DFT results

Ba$_{2}$Pd$_{4}$SnSb$_{3}$ [No. 21] | DFT (PBEsol) | density of states N(E) averaged over approximately E$_{F}$ ± 0.4 eV 0.518 states/eV per atom
La2Ag4InGa3 [P-4m2] | HISS | density of states N(E) averaged over approximately E$_{F}$ ± 0.4 eV 0.453 states/eV per atom
Pd$_{2}$ZnSi$_{2}$ [No. 12] | HSE12 | density of states N(E) averaged over approximately E$_{F}$ ± 0.4 eV 0.234 states/eV per atom
YScIrNi [No. 216] | GAM | density of states N(E) averaged over approximately E$_{F}$ ± 0.4 eV 0.601 states/eV per atom